hybrid DFT (HSE06) gives Al-doped ferroelectric orthorhombic ZrO2 (Pca2_1) with 12.5% of the cations substituted, the dopants clustered on neighboring sites and charge-compensating vacancies on 3.12% of the O sites (fully relaxed Zr28Al4O62 supercell) (remark: not checked against measurements) a one third of the trace of the optical dielectric tensor of 4.47.
DFT (r2SCAN) predicts that an O atom (bonded to 3 In; 2.77 Å from the defect) at interstitial H (charge -1; as H on metal; nearest metals In at 1.9 Å, In at 2.1 Å, In at 2.9 Å, In at 3.3 Å and In at 3.4 Å) in amorphous-phase In2O3 (remark: not checked against measurements; a learned potential made the glass; usually not the lowest form at this charge; without the cell's charged background, about 0.2 eV higher per unit of positive charge; with the core hole its sign may differ) has an O 1s binding energy shift without final-state effects, relative to the O average in the defect-free film of -0.23 eV and an initial-state contribution to the O 1s binding energy shift, referenced to the same atom with no defect present of -0.35 eV.
DD-PBE0 on HSE06 geometries predicts that a Rh_Hf center in HZO (space group Pc) (polar orthorhombic phase, Hf and Zr in alternate (001) planes, charge 0, spin 1/2, about C1 symmetry, nucleus: O with 1 Hf at 2.02 Å and 2 Zr at 2.02 to 2.13 Å, 2.81 Å from the atom with the most spin) has an a_iso(¹⁷O) of -6.75 MHz, a ¹⁷O dipolar hyperfine coupling T (A∥ = a_iso + 2T) of -2.65 MHz and a spin-up minus spin-down electron count in the atom's Voronoi cell of 0.016 electrons.
r2SCAN+rVV10 gives the band of the bend of OH bonded to Ga and In (the higher in wavenumber of 2 such; one mode per cell) at the reacting site before the step O-H* + O-MoO2Cl* → (O)2MoO2* + HCl (earlier: MoO2Cl2 binds at O-H and loses Cl as HCl) on amorphous InGaZnO4 with a surface OH density of 6.9 nm⁻² (1.2 nm² supercell) (remark: such values missed their lab check in r2SCAN+rVV10; one small patch, and a learned potential made the glass) a vibrational frequency in the harmonic approximation of 1107 1/cm and a harmonic frequency ω of the deuterated analog (D for H) of 815 1/cm.
DFT (r2SCAN) predicts that Hf0.5Zr0.5O2 in the monoclinic P21/c phase with cation-site fractions of 6.25% Gd and 3.12% Ge and a compensating O-site vacancy fraction of 1.56% (σ = 0, single SQS configuration, Zr15Hf14Gd2GeO63) (remark: not checked against measurements) has a one third of the trace of the optical dielectric tensor of 4.61.
r2SCAN + Landauer transport predicts that the fcc Ir Σ3(112)[1-10] symmetric tilt GB with H solute (interstitial site, solute coverage 5.52 atoms/nm²) (remark: this method missed its lab check on pure metals' clean boundaries; may not be converged) has a ΔRA relative to the clean boundary of -0.052 fΩ m², a specific resistance (resistance × area) of 0.523 fΩ m², a mean electron reflectance of 51.1 % and a Landauer conductance per unit cross-sectional area of 0.9776 ×10¹⁵ S/m².
a mean-field microkinetic model on r2SCAN+rVV10//rev-vdW-DF2 (worse than guessing on published processes) predicts that thermal ALD of Ti5Si3 on Si/Ti-terminated Ti5Si3(0001) from Ti(C6H6)2, then SiHCl3, then H2 (doses: 10 Pa for 2 s then 100 Pa for 10 s then 100 Pa for 10 s, with 5 s purges) (remark: this model missed its lab check; growth from the precursor alone may be false; the model has no sink for the precursor's carbon, so any that stays limits growth; some by-products' volatility is assumed; etching, with solid TiC favoured; that may be false, as this functional puts deposition too far uphill; the amount may depend on the film's assumed reach) has a net Si gain per ALD cycle at a substrate temperature of 400 °C of -3.4 atoms/nm² and a net Ti gain per ALD cycle at a substrate temperature of 400 °C of -5.6 atoms/nm².
r2SCAN on r2SCAN+rVV10 geometries gives the adsorbed product of the step O-H* + AlMe2(OiPr) → O-AlMe(OiPr)* + CH4 on hydroxylated (0001) slab of wurtzite ZnO (bridging OH: 5.6 nm⁻²) (areal coverage of 0.92 per square nanometer) (remark: the slab has an unscreened polarization field; the product may have lower forms) an E_vac(with adsorbate) − E_vac(without adsorbate) of 1.23 eV.
r2SCAN+rVV10 predicts that the reaction Ge-Se + NH3 → Ge-NH2 + H-Se of one molecule with one Ge-Se bond in amorphous GeSe2 (at one 2.38 Å bond picked as typical, with the attacked Ge bonded to 4 Se, and the leaving Se to 2 Ge at an angle of 80° to the bond) (remark: not checked against measurements; a learned potential made the glass) has a pre-reaction complex (PRC) formation energy from the free gas molecule and the empty glass host of -0.52 eV.
LAK on r2SCAN geometries gives InN:C (P6_3mc, N_C = 8.9×10²⁰ cm⁻³, substitutional on 2.78% of the In sublattice) (q = 0 dopants in a periodic supercell, undoped-host r2SCAN lattice parameters, site symmetry Cs, scalar-relativistic) (remark: not checked against measurements) a Fermi energy measured from the bottom of the conduction band in the dopant-free host with as many added electrons and a uniform neutralizing background of 1.523 eV.
DFT (r2SCAN) gives ZnTe (F-43m) with Al on 1.56% of the Zn sites (2.8×10²⁰ cm⁻³) (periodic array of neutral dopants, at the undoped r2SCAN+rVV10 lattice, no spin-orbit coupling) (remark: not checked against measurements) a rigid-band EF − E_CBM of the pure host at equal electron concentration of 0.485 eV and a N(EF) of the undoped host with rigid bands filled to the same electron concentration of 2.6e+21 per eV per cm³.
r2SCAN on HSE06 geometries predicts that an Os_Al center in wurtzite aluminum nitride (space group P63mc) (charge -2, spin 3/2, about C3v symmetry, nucleus: N with 3 Al at 1.82 Å and 1 Os at 2.10 Å, 2.1 Å from the atom with the most spin) (remark: in a test radical the isotropic part was over 25% off the all-electron value) has an isotropic hyperfine parameter A_iso of ¹⁴N of 1.62 MHz and a nitrogen-14 anisotropic hyperfine parameter (A∥ − a)/2 of -0.80 MHz.
a mean-field microkinetic model on rev-vdW-DF2 (worse than guessing on published processes) gives thermal ALD MoSi2 from Mo(CO)6 + SiH4 + H2 (in that order) on Mo/Si-terminated tetragonal MoSi2(110) (doses: 10 Pa for 2 s then 100 Pa for 10 s then 100 Pa for 10 s, with 5 s purges) (remark: this model missed its lab check; growth from the precursor alone may be false; the model has no sink for the precursor's carbon, so any that stays limits growth; no growth of MoSi2, with solid SiO2 favoured; that may be false, as this functional puts deposition too far uphill) a net Mo gain per ALD cycle at a substrate temperature of 100 °C of 0.00 atoms/nm², a net Si gain per ALD cycle at a substrate temperature of 100 °C of 0.00 atoms/nm², a net Mo gain per ALD cycle at a substrate temperature of 200 °C of 0.12 atoms/nm² and a net Si gain per ALD cycle at a substrate temperature of 200 °C of 0.23 atoms/nm².
PBE0-D3(BJ)/SMD//B3LYP-D4 with no outer waters predicts that the binding of neutral C6H9NO6 to [Hf(OH)4(H2O)2] in water yielding [Hf(C6H6NO6)(OH)(H2O)3] and 2 H2O (ligand, in any protonation state: nitrilotriacetate) (remark: not checked against measurements, and ωB97M-V/SMD's mean absolute error on binding constants is 9.3 log units) has a base-10 logarithm of the equilibrium constant at 25 °C of 20.4.
DFT (r2SCAN) gives a Ti_i center in cubic boron arsenide (space group F-43m) (most stable configuration on the diffusion path) (remark: not checked against measurements) a lowest eigenvalue of the elastic dipole tensor in charge state 0 (positive for lattice expansion) of 12.3 eV, an intermediate eigenvalue of the elastic dipole tensor in charge state 0 (positive for lattice expansion) of 15.3 eV and a highest principal component of the elastic dipole tensor, P_max (charge state 0, positive for expansion of the host) of 15.3 eV.
DFT (r2SCAN) gives anion-doped polar o-HfO2 with 3.12% of the anion sites occupied by C and 3.12% of the O sites vacant as charge compensation (zero stress, Hf32C2O60 supercell, single domain, axis 1 ∥ long axis, axis 3 ∥ P (fluorite reference)) (remark: not checked against measurements) a piezoelectric charge constant d33 of -1.5 pm/V, a piezoelectric charge constant d31 of -3.1 pm/V, a piezoelectric charge constant d32 of -1.1 pm/V, a piezoelectric charge constant d15 of -1.0 pm/V, a piezoelectric charge constant d24 of 8.2 pm/V and a substrate-clamped piezoelectric response d33,f along c of -2.77 pm/V.